Computed values

Crystal & Symmetry & System & experimental value & Functional & Remark & Result \\
\hline
CrMnB$_3$ (chromium manganese boride) & Cmcm, orthorhombic & - & - & r²SCAN & - & calculated VBM–CBM gap 0.00 eV \\
CaSnTe2 & P-3m1 & (10-10) surface & - & r2SCAN+rVV10 & - & surface formation energy 0.47 J m⁻² \\
Ru4AlSi3 & Im-3m & - & - & PBEsol & - & net spin moment 0.00 μB/atom \\
SrPrAlO$_4$ (strontium praseodymium aluminum oxide) & I4mm, tetragonal & - & - & HSE06 & 4f levels left out & calculated VBM–CBM gap 4.63 eV \\
intermetallic Y$_2$Tc$_3$Ga & P6$_3$/mmc, hexagonal & - & - & r²SCAN & - & signed distance to the hull of all other phases (positive above) 10 meV atom⁻¹; density of states at the Fermi level 0.62 per eV per atom \\
Ba$_3$Ru$_4$O$_{16}$ (barium ruthenium oxide) & P$\bar{4}$, tetragonal & - & - & r²SCAN & - & theoretical density 4.46 g/cc; atomization energy per atom 4.89 eV per atom; density of states at the Fermi level 0.358 per eV per atom \\
Cu$_2$MgSiS$_4$ & I$\bar{4}$2m, tetragonal & face: (0 0 1) & - & r2SCAN+rVV10 & with most of the surface rearranged & Wulff-averaged surface energy 0.77 J m⁻²; largest {hkl} Wulff area fraction 28 %; flatness of the crystal's equilibrium form 1.31; elongation of the equilibrium crystal habit 1; Wulff shape sphericity Ψ 0.95; E$_f$ of a 5 nm nanoparticle -0.734 eV per atom \\
CuMnCrO$_4$ (copper manganese chromium oxide) & P4$_1$22, tetragonal & - & - & r2SCAN+U & - & highest magnetic moment on any atom 3.13 μB; magnetisation μ$_{0M}$ 0.97 T; energetic preference for ferromagnetism over the lowest-lying alternative ordering 23 meV per magnetic atom \\
copper gallium oxide & P$\bar{4}$m2, tetragonal & - & CuGaO2 (phase not stated): optical gap = 3.6 eV (direct absorption edge, at F and L points) & HSE06 & - & calculated VBM–CBM gap 0.54 eV \\
CsLaTe$_2$ (cesium lanthanum telluride) & C2/m, monoclinic & - & - & r2SCAN+rVV10 & - & theoretical density 5.14 g/cc; signed distance to the hull of all other phases (positive above) 48 meV atom⁻¹; atomization energy per atom 4.21 eV per atom \\
K2PbOTe & P-1 & (011) surface & - & r²SCAN & - & surface formation energy 0.14 J m⁻² \\
Na$_7$EuBe$_8$SiO$_4$(AsO$_4$)$_7$ & I$\bar{4}$, tetragonal & (101) surface & - & r²SCAN & - & surface formation energy 0.73 J m⁻² \\
GdHf16Ta(CN2)9N18 & P3m1 & - & - & r²SCAN & - & E$_{form}$ -1.26 eV per atom \\
Co$_2$Mn$_4$O$_{11}$ (cobalt manganese oxide) & C2/c, monoclinic & - & - & r2SCAN+U & - & E$_{form}$ -1.61 eV per atom \\
HgW$_2$Se$_2$S$_2$ & P6$_3$/mmc, hexagonal & - & - & HSE06 & - & calculated VBM–CBM gap 0.74 eV \\
Zr$_9$Ga$_2$C$_6$ (zirconium gallium carbide) & C2/m, monoclinic & - & - & r²SCAN & - & mean atomic volume 16.1 Å^3/atom \\
K$_2$Th$_2$Se$_5$ (potassium thorium selenide) & Cmc2$_1$, orthorhombic & - & - & r²SCAN & - & modulus of rigidity (G) 10 GPa; elastic modulus (E) 28 GPa \\
ScZr$_3$C$_3$ (scandium zirconium carbide) & P2/m, monoclinic & - & - & r2SCAN+rVV10 & - & mean atomic volume 14.9 Å^3/atom \\
FeNi$_2$Te (iron nickel telluride) & Amm2, orthorhombic & - & - & r²SCAN & - & Wulff-averaged surface energy 0.46 J m⁻²; largest {hkl} Wulff area fraction 73 %; elongation of the equilibrium crystal habit 1.02 \\
Sr$_{12}$BiTa$_7$O$_{32}$ (strontium bismuth tantalum oxide) & P1, triclinic & - & - & r2SCAN, from the elastic constants & - & polycrystalline P-wave velocity V$_P$ 4.78 km/s; polycrystalline transverse sound velocity 2.47 km/s; θ$_D$ from the elastic constants C$_{ij}$ 328 K \\
wurtzite gallium(III) nitride & - & - & band gap = 3.45 eV (298 K, direct) & HSE06 & - & calculated VBM–CBM gap 3.21 eV \\
La$_{16}$Ni$_7$CrO$_{24}$F$_{16}$ & P$\bar{1}$, triclinic & - & - & r2SCAN+U & the magnetic order is undecided & net spin moment 0.09 μB/atom \\
Y$_{23}$Fe$_8$SbO$_{48}$ & P1, triclinic & - & - & r2SCAN+U & - & mean atomic volume 13.4 Å^3/atom \\
hR24-tungsten triboride & - & (10$\bar{1}$1) surface & - & r²SCAN & - & surface formation energy 2.89 J m⁻² \\